DFT results

At the TASK level, a near-interface Ge dangling bond with three Ge back-bonds at GeO$_{2}$/Ge(001) (1.4 Å from interface 2 on the Ge side) (remark: one site in one model; the same calculation in HSE06 failed its lab check on Si and SiC) shows a Fermi energy relative to the Ge VBM at which charge states 0 and -1 are equally stable of 0.06 eV.